Simulation summary

Formula & Symmetry & Case & Functional & Remark & Result \\
\hline
Ge2Si3 & R3m & under biaxial strain of +1% in the (0001) plane & GFN1-xTB (tight binding) & - & hole conductivity effective mass (directional harmonic mean) 0.272 m₀; E(ε) − E(0) 2.271 meV/atom; mean biaxial stress (tension positive) 1.565 GPa \\
Au2SO4 & Fddd & - & PBE+D3(BJ) & doubtful & hole conductivity effective mass (directional harmonic mean) 1.231 m₀ \\
Sr3HfSnO7 & I4mm & - & DFT-PBEsol & - & hole conductivity effective mass (directional harmonic mean) 1.311 m₀ \\
BiGaO3 & I4/mcm & constrained to the LuGaO3 lattice & DFT-PBE & doubtful & hole conductivity effective mass (directional harmonic mean) 1.721 m₀ \\
ScGaN2 & P3m1 & - & DFT-PBEsol & - & hole conductivity effective mass (directional harmonic mean) 2.375 m₀ \\
α-HGaO2 & Pnma & +1.5% uniaxial strain parallel to [010] & DFT-r2SCAN & - & hole conductivity effective mass (directional harmonic mean) 2.664 m₀ \\
SrSnF4 & P21 & - & mBJ & - & hole conductivity effective mass (directional harmonic mean) 2.132 m₀ \\
InAl3O6 & Cm & +1% biaxial strain in the (001) plane, other dimensions held & PW91 & - & hole conductivity effective mass (directional harmonic mean) 3.402 m₀ \\